* a-Al₂O₃ on a-InGaZnO₄, added S atom (bonded to 3 Al at 2.16 to 2.29 Å; 5.3 Å into the amorphous Al2O3 from the interface) at an O vacancy with added S (charge 0; 5.3 Å into the amorphous Al2O3 from the interface) in a stack: PBEsol ΔSCF on HSE06 geometries (remark: atoms' shifts narrowly missed their lab check; one small model of the interface) core-level S 2p3/2 binding energy (on a scale that puts the mean O 1s line of the amorphous Al2O3 at 531 eV, calibrated to one measured line of each element) 161.41 eV
* ZrO₂(1̄11) (monoclinic, hydroxylated, bridging OH at 4.5 nm⁻²), C atom (bonded to 4 C) of intact adsorbed dicobalt hexacarbonyl tert-butylacetylene, coverage 0.75 per nm²: HSE06 ΔSCF on r2SCAN+rVV10 geometries (remark: not checked against measurements; at best metastable, as a reacted form is lower; less sure, as electrons probably drifted into a level that the hole pulls down) core-level C 1s binding-energy shift (relative to C bonded to 4 C in gaseous CCTBA) -0.61 eV
* reaction AlH3(N(CH3)3)* → AlH3* + N(CH3)3* on Al/Rh-terminated RhAl(110) precovered with 3.0 PF3 per nm², 1.01 nm² cell: harmonic transition-state theory on optB88-vdW//rev-vdW-DF2 (remark: the same calculation in rev-vdW-DF2 missed its lab check on clean surfaces' barriers; no saddle, and the path may rise further; may be too fast, as any rise to the separated fragments isn't counted) log10 k_fwd (s⁻¹) at 200 °C 1.1, log10 k_fwd (s⁻¹) at 300 °C 3.5, log10 k_fwd (s⁻¹) at 400 °C 5.2, log10 of the reactive sticking coefficient at 300 °C, neglecting site blocking by the layer 0.0
* clean Ir(111), band of the symmetric Si-C stretch of CH3 bonded to Si (one mode per cell) at the reacting site before the step Cl* + SiMe3* → SiMe3Cl (earlier: SiMe3Cl dissociates at its bond to Cl), 1.0 nm² cell: rev-vdW-DF2 (remark: not checked against measurements) infrared intensity I⊥ (per cell, field perpendicular to the surface plane) 8.8 km/mol